DFT results

Q: What does ωB97M-V//ωB97X-D3(BJ) give for gaseous MoFCl5 (name: pentachlorofluoromolybdenum) (remark: not checked against measurements; far from the other functionals)?
A: The EA_vert is 4.89 eV, the EA (adiabatic) is 5.16 eV and the anion vertical detachment energy is 5.30 eV.

Q: What does CCSD(T)//ωB97X-D3(BJ) give for gaseous CdO (name: cadmium monoxide) (remark: not checked against measurements; not a one-electron transition, so may not be a spectrum's first strong band; the neutral has a lower form)?
A: The EA_vert is 2.26 eV.

Task: estimate the PBE0-D3(BJ)//ωB97X-D3(BJ) result for gaseous CoCp (name: (cyclopentadienyl)cobalt) (remark: not checked against measurements).
Answer: EA_vert 0.74 eV

Task: estimate the ωB97M-V//ωB97X-D3(BJ) result for gaseous IrHCl (name: chlorohydridoiridium) (remark: not checked against measurements; not a one-electron transition, so may not be a spectrum's first strong band).
Answer: EA_vert 1.60 eV

Q: What does B2GP-PLYP-D3(BJ)//ωB97X-D3(BJ) give for gaseous MnCp(OH) (name: (cyclopentadienyl)(hydroxo)manganese) (remark: not checked against measurements; spin-contaminated; an electronic state is unsure)?
A: The EA_vert is -0.07 eV.

Task: estimate the r2SCAN-D4//ωB97X-D3(BJ) result for gaseous RuOI2 (name: diiodooxoruthenium) (remark: not checked against measurements; a ground state's spin is unsure; probably a little low, as the bonds to iodine come out too short).
Answer: EA_vert 2.57 eV

Q: What does B2GP-PLYP-D3(BJ)//ωB97X-D3(BJ) give for gaseous Cr(CO)4 (name: tetracarbonylchromium) (remark: not checked against measurements; spin-contaminated)?
A: The EA_vert is 0.92 eV, the EA (adiabatic) is 1.73 eV and the anion vertical detachment energy is 1.92 eV.

Q: What does CCSD(T)//ωB97X-D3(BJ) give for gaseous IrHF (name: fluorohydridoiridium) (remark: not checked against measurements; a ground state's spin is unsure; not a one-electron transition, so may not be a spectrum's first strong band)?
A: The EA_vert is 1.67 eV.